Calculated properties

| formula | symmetry | functional | remark | energy of formation [eV per atom] | experiment |
|---|---|---|---|---|---|
| GeO3Ti | R-3, rhombohedral | LDA | doubtful: it includes the strain energy of another functional's geometry | -2.59 | - |
| ordered Sn0.5Ge0.5O2 | Cmmm, orthorhombic | PBE | doubtful: it includes the strain energy of another functional's geometry | -1.40 | - |
| TiNbRu2 | Fm-3m | PET-OMAD-S (machine-learned potential) | - | -0.46 | - |
| BaH2 | Pnma | PBEsol | - | -0.54 | formation enthalpy -178.7 kJ/mol (single crystal, 298 K) |